First-principles data

ωB97M-V without VV10//ωB97X-D3(BJ) run on gaseous InMe2, name: dimethylindium (remark: not checked against measurements) finished: mean electronic polarisability at zero frequency = 11.7 Å³
ωB97M-V without VV10//ωB97X-D3(BJ) run on gaseous GeFCl3, name: trichlorofluorogermane (remark: not checked against measurements) finished: mean electronic polarisability at zero frequency = 10.3 Å³
ωB97M-V without VV10//ωB97X-D3(BJ) run on gaseous TeHPh, name: hydrido(phenyl)tellurium (remark: not checked against measurements) finished: mean electronic polarisability at zero frequency = 16.6 Å³
ωB97M-V without VV10//ωB97X-D3(BJ) run on gaseous Ga(CH2tBu)Cl2, name: dichloro(neopentyl)gallium (remark: not checked against measurements) finished: mean electronic polarisability at zero frequency = 17.6 Å³